Calculated properties

## near-interfacial oxygen vacancy in the HfO₂/GaAs(110) system, 5.4 Å into the amorphous HfO2 from interface 1, the upper (110) face of GaAs against HfO2, at a site bonded to 3 Hf
HSE06 results
remark: one site in one model; a metastable level; the glass itself may hold the carrier; this method missed its lab check; includes rebonding
Franck–Condon (vertical) charge transition level, 0 → +1, above the GaAs valence band edge: -0.41 eV
E(q = +1, geometry of q = 0) − E(q = +1, relaxed geometry): 1.46 eV
mass-weighted displacement ΔQ between charge states +1 and 0: 25.4 amu^½ Å